formula	symmetry	case	theory	result
IrSe4Ta	Cm, No. 8	-	r²SCAN+rVV10	Ta–Se nearest-neighbor distance 2.45 Å; Ir–Se nearest-neighbor distance 2.50 Å
TiFeRhAl	F-43m	(100) surface, ending in FeRh over TiAl, from the bulk band edges	HSE06	E_vac − E_VBM 4.08 eV